Calculated properties

| Compound | Space group | Case | Functional | Remark | Result |
|---|---|---|---|---|---|
| Li3SO4F | P-43m | - | MGGAC | doubtful | hole conductivity effective mass (directional harmonic mean) 4.339 m0 |
| silver zinc gallium sulfide AgZnGaS3 | Cm | biaxially strained by +1% in the (001) plane | mBJ | doubtful | hole conductivity effective mass (directional harmonic mean) 1.557 m0 |
| tin bromide SnBr2 | Pnma | uniaxial [001] strain of -1.5% | DFT-LDA | doubtful | hole conductivity effective mass (directional harmonic mean) 0.573 m0 |
| Sr2CaB6O12 | R-3 | on the lattice of Ba2CaB6O12 | WC | - | hole conductivity effective mass (directional harmonic mean) 3.002 m0 |
| C4H8N2O4 | C2/m | +2.4% shear strain between [100] and [010] | DFT-LDA | doubtful | hole conductivity effective mass (directional harmonic mean) 5.686 m0 |
| cesium yttrium mercury selenide CsYHgSe3 | Cmcm | uniaxial [010] strain of -0.75% | DFT (PBEsol) | - | hole conductivity effective mass (directional harmonic mean) 0.396 m0; strain energy 0.177 meV per atom; uniaxial tensile stress (negative in compression) -0.216 GPa |
| Ta2Te8ICl | C2 | - | r²SCAN+D3(BJ) | - | hole conductivity effective mass (directional harmonic mean) 0.611 m0 |
| MgP2O6 | P-31m | - | DFT (r2SCAN) | - | hole conductivity effective mass (directional harmonic mean) 2.636 m0; Hill-averaged shear modulus GH 125.2 GPa; modulus of elasticity (Hill average) 307.8 GPa; second-order elastic constant C11 530.1 GPa; second-order elastic constant C12 160.6 GPa |